DFT results

With r²SCAN, we obtain for Rb3Ba10Cu2Nb15O50 [No. 6] an atomic volume of 15 Å³/atom.
With r²SCAN, we obtain for Y7H2O7F5 [No. 146] a volumetric mass density of 5.04 g/cm^3, a decomposition energy (negative if stable) of 22 meV atom⁻¹ and an atomization energy per atom of 6.44 eV per atom.
With r²SCAN, we obtain for ZrTa4H2S [No. 129] a volumetric mass density of 11.84 g/cm^3, a decomposition energy (negative if stable) of 123 meV atom⁻¹, an atomization energy per atom of 6.13 eV per atom and an electronic DOS g(EF) of 0.60 per eV per atom.
Calculations on TaNb [P42/mmc] with r²SCAN yield a formation enthalpy of 0.0 eV per atom.
With r2SCAN+U, we obtain for ZnFe2(SeO3)4 [No. 7] a net magnetization of 0.0 μB/atom.
Calculations on Fe2MnSn intermetallic [No. 123] with r²SCAN yield a shear modulus of 43 GPa and a Young's modulus (Y) of 111 GPa.
With r²SCAN, we obtain for RbNaHo2O4 [P-6m2] a static dielectric constant for point-charge screening of 13.7.
With HSE06, we obtain for thallous molybdate [No. 227] a calculated smallest direct gap of 2.63 eV and a calculated band-gap energy (incl. SOC) of 2.45 eV.
Calculations on the (02-21) surface plane of platinum tin iodide PtSnI6 [No. 148] with r2SCAN+rVV10 (remark: perhaps lowered by a distortion) yield an E_surf of 0.3 J/m².
With r²SCAN, we obtain for ordered Mg0.9375Zn0.0625S [No. 217] a splitting between the lowest and next conduction bands at the conduction band minimum of 0.25 eV, a minimum splitting between the top two valence bands near the VBM of 0.00 eV, a hole effective mass in the lightest direction of 1.67 m_0, an effective hole mass mh* along the direction of largest mass of 1.67 m_0, an energy separation between the VBM and the opposite-spin valence band edge of 0.00 eV and a splitting between the top two valence bands at the VBM of 0.00 eV.
With r2SCAN+rVV10, we obtain for molybdenum(IV) telluride [No. 11] a shear modulus of 18 GPa and a Young's modulus (Y) of 46 GPa.
With r2SCAN+rVV10, we obtain for the (2 1 1) surface plane of In2GeS4 [No. 74] an E_surf of 0.5 J/m².
With HSE06, we obtain for the rubidium tantalum tungsten sulfide Rb3Ta3W13S32 [No. 174] a calculated E_gap of 2.2 eV.
With HSEsol, we obtain for NaLi2Sr8Cu2Si4Cl5 [No. 166] a net magnetization of 0.0 μB/atom.
With r2SCAN+rVV10, we obtain for RbNbSeS [No. 186] an atomic volume of 22 Å³/atom.
With r2SCAN+rVV10, we obtain for HfTe8Cl6 [No. 2] a net magnetization of 0.0 μB/atom.
With r²SCAN, we obtain for dicopper sulfate [No. 70] a net magnetization of 0.0 μB/atom.
Calculations on 2H-SnS2 [P-3m1] with r2SCAN+rVV10 yield a calculated smallest direct gap of 2.20 eV. Measurements on it find a smallest direct gap of 2.88 eV (CdI2 type, single crystal, forbidden direct transitions, optical absorption).
Calculations on Ca2HfTiO6 [R3] with r²SCAN yield a formation enthalpy of -3.5 eV per atom.
Calculations on Nb2S [P4/nmm] with r2SCAN+rVV10 yield a shear modulus of 61 GPa and a Young's modulus (Y) of 151 GPa.
With r2SCAN+rVV10, we obtain for Rb2GeCl4 [No. 62] a formation enthalpy of -1.8 eV per atom.
With r²SCAN, we obtain for La23Pt7Cd4 intermetallic [No. 186] a volumetric mass density of 7.85 g/cm^3, a decomposition energy (negative if stable) of -4 meV atom⁻¹, an atomization energy per atom of 4.64 eV per atom and an electronic DOS g(EF) of 0.92 per eV per atom.
Calculations on the (100) surface of KBiTiO4 [P21/c] (against: CdTe) with band alignment (HSE06, as a correction to r2SCAN+rVV10) yield an E_CBM − E_CBM(CdTe) for the most stable facet in HSE06 of 3.61 eV, a VBO for holes coming from CdTe (HSE06, most stable face) of -1.38 eV and a HSE06 limiting barrier height for carriers from CdTe of -1.38 eV.
Calculations on the (10-12) surface of MgIrB [P6222] with r²SCAN yield an E_surf of 1.8 J/m².